Calculated properties

r²SCAN predicts that Ta2W3Mo2 (R-3m, no. 166) ((0001) in-plane biaxial strain of -1%) has a V/N of 16.2 A^3/atom.